DFT results

| Compound | Space group | Method | Remark | Alloy formation enthalpy from the I4/mmm parent compounds KNi2Te2 and KNi2Se2 [meV atom⁻¹] |
|---|---|---|---|---|
| K2Ni4Te3Se | Amm2 | DFT-PBEsol | doubtful: the cell and its end members may not have kept one structure | 1.039 |